At the rev-vdW-DF2 level, Ca3GaN3 [P4/mmm] shows a near-Fermi-level density of states (DOS, window half-width ≈ 0.2 eV) of 0.237 states/eV per atom, a G_VRH of 46.01 GPa, a Young's modulus (Voigt–Reuss–Hill average) of 114.5 GPa, an elastic stiffness c11 of 139.9 GPa, an elastic stiffness c12 of 33.74 GPa and an elastic stiffness c13 of 44.31 GPa. At the LDA level, CdMgSe2 [P-4m2] (-0.75% equibiaxial strain in (100)) shows a strain energy of 0.805 meV/atom and an average of the two in-plane principal stresses (tension taken as positive) of -0.586 GPa. At the PBEsol level, Zn2MgSe3 [P31m] shows a Debye temperature ΘD from the average sound velocity of 252.9 K. At the r²SCAN level, Mn3Mg2O8 [P63mc] shows a largest on-site spin moment of 2.631 Bohr magnetons. At the HSE06 level, Sc3Zn2Ga [P4/mmm] (remark: doubtful: it includes the strain energy of another functional's geometry) shows a formation enthalpy of -0.49 eV atom⁻¹. At the LAK level, GaPtHfLi [F-43m] shows a hole effective mass (harmonic mean over directions) of 0.518 mₑ. At the AM05+SOC level, RaCd2Bi2 [P-3m1] shows a near-Fermi-level density of states (DOS, window half-width ≈ 0.2 eV) of 0.090 states/eV per atom. According to PET-OMat-S (machine-learned potential), silver aluminium sulfide [P63/mmc] has a formation enthalpy of -0.73 eV atom⁻¹. At the optB88-vdW level, Sr3CaS4 [Cmmm] shows an atomic volume of 26.6 Å3/atom. According to rVV10, tantalum diselenide [R-3m] (+2% equibiaxial strain in (0001)) has a frequency of the lowest Γ-point optical mode (negative values denote imaginary frequencies) of 131.4 1/cm. At the HSEsol+SOC level, ZnCaSrTeO6 [Cm] shows a frequency of the lowest Γ-point optical mode (negative values denote imaginary frequencies) of 24.21 1/cm. According to PBEsol, YCo3B2 [P6/mmm] (remark: without LO-TO splitting) has a top zone-centre optical mode of 619 1/cm.